First-principles data

r²SCAN+D3(BJ) run on orthorhombic Mg2GaSi (magnesium gallium silicide) [Amm2] (remark: doubtful: it includes the strain energy of another functional's geometry) finished: ΔEf = -0.13 eV/atom
PET-OMat-S (machine-learned potential) run on tetragonal Hf4GaPbAs6 (hafnium gallium lead arsenide) [I-42m] finished: ΔEf = -0.55 eV/atom
RPA@r²SCAN run on tetragonal intermetallic TaCo2Al [P4/mmm] finished: ΔEf = -0.30 eV/atom
LDA run on Ag2ZnPbTe4 [I-4] finished: ΔEf = -0.11 eV/atom
r²SCAN run on Y2ScAlN4 [Pmmm] finished: ΔEf = -1.60 eV/atom
r²SCAN run on TiAu4Zn3 [P4/mmm] finished: ΔEf = -0.28 eV/atom
r²SCAN run on tetragonal intermetallic MgHf2Sn [P4/mmm] finished: ΔEf = -0.19 eV/atom
GGA-PBEsol run on tetragonal ZrPt5As (zirconium platinum arsenide) [P4/mmm] finished: ΔEf = -0.71 eV/atom
r²SCAN run on rhombohedral Mg3Ta2O8 (magnesium tantalum oxide) [R-3m] finished: ΔEf = -2.99 eV/atom
r²SCAN+rVV10 run on orthorhombic intermetallic LaYRhNi [Amm2] finished: ΔEf = -0.55 eV/atom
PET-OMAD-S (machine-learned potential) run on monoclinic C4GeSi5 [Cm] finished: ΔEf = -0.02 eV/atom
PET-MAD-S 1.6 (machine-learned potential) run on cubic Cs2PtF6 (cesium hexafluoroplatinate(IV)) [Fm-3m] finished: ΔEf = -2.43 eV/atom
MACE-MPA-0 (machine-learned potential) run on rhombohedral intermetallic Hf2Cr3Mn [R-3m] finished: ΔEf = -0.16 eV/atom
GGA-PBEsol run on tetragonal GeK2MgTe4 [I-42m] finished: ΔEf = -0.68 eV/atom
r²SCAN+SOC run on trigonal LuSc5N6 (lutetium scandium nitride) [P-3m1] finished: ΔEf = -2.17 eV/atom
r²SCAN+SOC run on tetragonal CuHg2AlTe4 (copper mercury aluminum telluride) [I-42m] finished: ΔEf = -0.32 eV/atom